We ran r2SCAN on VTaSi$_3$C$_5$ (space group Cm, #8) and found that its average V-site bond length (4 nearest neighbors) is 1.978 Å.